Calculated properties

## silicon (100) surface in the 2×1 reconstruction with one fluorine atom at each end of every dimer, etch step (*Si)2(*SiF)SiF + HF(g) → (*Si)(*SiF)SiF2 + *SiH (HF breaking the Si-Si back bond; biaxially strained by +2%), 1.23 nm² cell
HSE06-D3(BJ)//r2SCAN+rVV10 results
remark: r2SCAN+rVV10 missed its lab check on barriers
Ea (from the adsorbed state): 1.61 eV
ΔETS vs. isolated reactants: 1.28 eV
backward activation energy Ea,b: 1.93 eV

## α-cristobalite SiO2(101) with 4.9 single Si-OH groups per nm², reaction O-HfCl3* + H2S → O-HfCl2(SH)* + HCl (co-reactant's ligand exchange; following O-H* + HfCl4 → O-HfCl3* + HCl; the grafted Hf is bonded to one O and one OH of the surface), 1.63 nm² cell
rev-vdW-DF2//r2SCAN+rVV10 results
remark: r2SCAN+rVV10 missed its lab check on barriers; a higher saddle may lie on the way; a lower path may exist; the saddle covers only part of the step; the saddle may be that of another motion
Ea from the adsorbed state: 0.99 eV
energy of the transition state above the separated reactants: 0.52 eV
reverse barrier from the adsorbed products: 0.08 eV
overall kinetic barrier for reaction and desorption (largest cumulative climb between any state and a later one): 1.11 eV

## OH-terminated amorphous HfO2 (6.7 OH nm⁻²), reaction C5H13O2Si* + H2O → C5H14O3Si + H* at a full inhibitor layer of trimethoxy(propyl)silane (bound by Si(nPr)(OMe)3 + H* → SiC5H13O2* + CH4O; 2.5 per nm²), 1.19 nm² cell
HSE06-D3(BJ)//r2SCAN+rVV10 results
remark: r2SCAN+rVV10 missed its lab check on layers' densities and losses; a higher saddle may lie on the way; one patch of a glass that a learned potential made
activation barrier relative to the adsorbed state: 1.47 eV
saddle-point energy relative to the isolated reactants: 0.89 eV

## Si0.5Ge0.5(100)-(2×1) slab with every dimer atom bonded to a single H, etch step (*Ge)(*GeH)(*Si)SiF + HF(g) + H2O(g) → (*Ge)(*Si)SiF2 + *GeH2 + H2O(g) (HF breaking the Si-Ge dimer bond, with H2O as the proton's relay), at a site where one Si atom starts bonded to F at 1.61, Si at 2.36, Ge at 2.39, Ge at 2.45 Å, 1.22 nm² cell
ωB97M-V//r2SCAN+rVV10 results
remark: r2SCAN+rVV10 missed its lab check on barriers; a higher saddle may lie on the way; a lower path may exist; one random arrangement of the alloy; the saddle covers only a later part of the step
Ea from the adsorbed state: 0.95 eV
ΔETS (relative to the separated reactants): 0.10 eV